According to a mean-field microkinetic model on optB88-vdW//rev-vdW-DF2 (worse than guessing on published processes), thermal ALD of WSi2 on Si-terminated tetragonal WSi2(112) from WCl5, then Si2H6 (doses: 10 Pa for 2 s then 100 Pa for 10 s, with 5 s purges) (remark: this model missed its lab check; some by-products' volatility is assumed; saturation is unsure, as dense layers rebuild the surface; self-limited growth; the amount may depend on the film's assumed reach) has a net areal density of Si atoms added per cycle at 300 °C of 9.9 atoms/nm², a net areal density of W atoms added per cycle at 300 °C of 5.0 atoms/nm², a net areal density of Si atoms added per cycle at 400 °C of 15 atoms/nm² and a net areal density of W atoms added per cycle at 400 °C of 7.7 atoms/nm². According to r²SCAN-D4//ωB97X-D3(BJ), the gas-phase dissociative ionization e⁻ + iPr-fmd → (CH3)2CHNCHN + iPr⁺ + 2 e⁻ (parent molecule: the neutral radical of the N,N'-diisopropylformamidinato ligand) (remark: not checked against measurements) has a thermochemical threshold at 0 K of 10.39 eV. According to RPBE//rev-vdW-DF2, Cl atom transfer from adsorbed SiH$_{3}$Cl to the Si-terminated CoSi$_{2}$(111) surface, leaving SiH$_{3}$* has an apparent activation energy relative to the gas-phase reactant of 1.14 eV. At the DFT-PBEsol level, polar orthorhombic (Pca21) HfO2 with V on 12.5% of the cation sites and compensating vacancies on 3.12% of the cation sites (stress-free, one quasi-random Hf27V4O64 cell, single domain, axis 1 the long one and 3 along the polarization as counted from fluorite) (remark: not checked against measurements) shows an elastic constant C$_{44}$ of 69 GPa, an elastic constant C$_{55}$ of 52 GPa and an elastic constant C$_{66}$ of 87 GPa. At the DFT-HSE06 level, the Al–F complex (AlSi–FO) in alpha-quartz silicon(IV) oxide (charge +1, spin 1/2, about C1 symmetry, nucleus: F with 1 Si at 1.68 Å and 1 Al at 1.81 Å, part of the defect, 2.77 Å from the atom with the most spin) (remark: HSE06, which gave the structure, may spread the hole too far; in a test radical the isotropic part was over 25% off the all-electron value) shows an isotropic ¹⁹F hyperfine coupling constant of -10.5 MHz and an anisotropic hf coupling A$_{aniso}$ of ¹⁹F (A∥ = A$_{iso}$ + 2A_aniso) of 1.32 MHz. According to DFT-r2SCAN, the N dopant at the O site of amorphous In-Ga-O with cation ratio In:Ga = 3:1 (site: O, original coordination: 4 In (2.13, 2.21, 2.31, 2.64 Å)) (remark: a learned potential made the glass; not checked against measurements, and a related check on crystals missed; a single hole may be bound too weakly; one site in one model) has an effective two-electron correlation energy (U_eff) of 0.70 eV. At the LC-ωPBE-D3(BJ)/SMD//B3LYP-D4 level, Si–C scission (cluster: Si(OH)$_{3}$-CH$_{3}$, model for: low-k OSG, etchant: H$_{3}$PO$_{4}$, solvent: water) (microsolvated by 3 additional H2O, c(etchant) = 1 mol/L, dissociative path) (remark: this method missed its lab check) shows a G(reactant complex) − G(separated reactants) at 25 °C of 19.6 kJ mol⁻¹, a Gibbs energy of the first transition state relative to the separated reactants (Si-C breaks and 2 H transfers, 25 °C) of 171.1 kJ/mol, a Gibbs free energy of the intermediate (bond cleaved, nothing in its place) relative to the separated reactants at 25 °C of 147.8 kJ mol⁻¹, a G$_{rel}$ of TS2 (Si–O forming, 4 × H transfer, 25 °C, zero at isolated reactants) of 160.7 kJ mol⁻¹ and a product-complex free energy at 25 °C, referenced to the free reactants of -68.7 kJ mol⁻¹. At the RPBE//rev-vdW-DF2 level, Ru(tmm) adsorbed on Ru/Si-terminated CsCl-type RuSi(110) (tmm: trimethylenemethane) (remark: the same calculation in rev-vdW-DF2 missed its lab check) shows an E$_{f}$ [reference phases: Ru(s), CH$_{4}$(g), H$_{2}$(g)] of 5.71 eV. At the RPBE//rev-vdW-DF2 level, Ir(acac)(CO)* on the Ir(211) surface (acac: acetylacetonate) (remark: the same calculation in rev-vdW-DF2 missed its lab check) shows a formation energy referenced to solid Ir and gas-phase CH$_{4}$, H$_{2}$O and H$_{2}$ of 7.07 eV. According to r²SCAN+rVV10, t-Hf$_{0.5}$Zr$_{0.5}$O$_{2}$:Ca (P42/nmc) with 6.25% Ca on the cation sublattice and 3.12% charge-compensating V_O on the O sublattice (polar-phase (111) in-plane lattice, ε$_{∥}$ = -2%, this phase in its lowest-energy epitaxial orientation, single quasirandom Hf$_{15}$Zr$_{15}$Ca$_{2}$O$_{62}$ supercell) (remark: the tetragonal cell is distorted, and is tetragonal only on average) has an effective coordination number of Ca of 7.0, an average bond length l$_{av}$ of Ca of 2.369 Å, an effective coordination number of Hf of 6.7, an average bond length l$_{av}$ of Hf of 2.123 Å, an effective coordination number of Zr of 6.7 and an average bond length l$_{av}$ of Zr of 2.142 Å. According to B2GP-PLYP-D3(BJ)//ωB97X-D3(BJ), the gas-phase dissociative electron attachment e⁻ + SnMe3I → SnMe2I + CH3⁻ (remark: not checked against measurements) has a thermochemical threshold at 0 K of 2.87 eV. At the ωB97M-V//ωB97X-D3(BJ) level, the gas-phase dissociative electron attachment e⁻ + CuCp(NH3) → CuCp⁻ + NH3 (remark: not checked against measurements; a structure keeps a stray imaginary mode) shows a thermochemical threshold at 0 K of 0.69 eV. According to DFT-r2SCAN, Al (aluminium) (space group Fm$\bar{3}$m, #225) (compression ∥ [100], all other σ$_{ij}$ = 0) has a compressive true stress σ$_{true}$ at 11.2% compressive strain of 9.40 GPa, a compressive true stress σ$_{true}$ at 12% compressive strain of 9.27 GPa, a compressive true stress σ$_{true}$ at 12.5% compressive strain of 8.99 GPa, a compressive true stress σ$_{true}$ at 13% compressive strain of 8.52 GPa and a compressive true stress σ$_{true}$ at 14% compressive strain of 7.22 GPa. At the r²SCAN+rVV10//rev-vdW-DF2 level, the reaction (Cp)* + O* → cyclo[CCHCHCHCH]* + OH* on Ru(10-15) (remark: the same calculation in rev-vdW-DF2 missed its lab check) shows an activation energy E$_{a}$ (reference: reactants adsorbed separately) of 1.46 eV. At the transition-state theory on optB88-vdW//r²SCAN+rVV10 level, bis(cyclopentadienyl)dihydridomolybdenum adsorbed on a full inhibitor layer of acetic acid (bound by AcOH → C2H3O2* + ½ H2; 5.6 per nm²), less one molecule per cell, on bare TiN(100) surface (1.78 nm² supercell) (remark: not checked against measurements; with estimated vibrations) shows an Arrhenius parameter E$_{a}$ of molecular desorption at 250 °C of 1.20 eV, a log10 k$_{des}$ (k$_{des}$ in s⁻¹) for desorption of the intact molecule at 150 °C of 2.7, a log10 k$_{des}$ (k$_{des}$ in s⁻¹) for desorption of the intact molecule at 250 °C of 5.5 and a log10 k$_{des}$ (k$_{des}$ in s⁻¹) for desorption of the intact molecule at 350 °C of 7.3. At the DFT-r2SCAN level, an O atom (bonded to 3 Ga; 2.31 Å from the defect) at interstitial H (charge -1; as a hydroxyl; nearest metals Ga at 2.3 Å, Zn at 2.4 Å, Ga at 2.7 Å, Ga at 2.8 Å and Zn at 2.9 Å) in amorphous ternary oxide containing gallium and zinc in a mole ratio of 1 to 2 (remark: such values missed their lab check; a learned potential made the glass; metals trap two of the electrons, and in HSE06 such forms are almost never as stable as charge +1) shows a ¹⁷O C_Q of 5.37 MHz and a quadrupole asymmetry parameter η of 0.30.